Calculated properties

reduced-density amorphous InGaZnO4 (ρ = 5.53 g cm⁻³), H atom (neighbours Zn at 1.78 Å (which has 4 O), In at 2.15 Å (6 O); nearest O at 2.10 and 2.46 Å) at interstitial H (charge 0; as H on metal; nearest metals Zn at 1.8 Å, In at 2.2 Å, In at 3.0 Å, Zn at 3.1 Å and Zn at 3.3 Å) / LAK on r²SCAN geometries (remark: a learned potential made the glass; the structure isn't a minimum in HSE06; this form is never the stable one in HSE06) / ¹H Fermi contact hyperfine coupling 833 MHz / A_min(¹H) (hyperfine principal value of smallest magnitude) 828 MHz / second-strongest principal hyperfine coupling to the hydrogen-1 nucleus 833 MHz / ¹H HFCC (largest-magnitude principal component) 838 MHz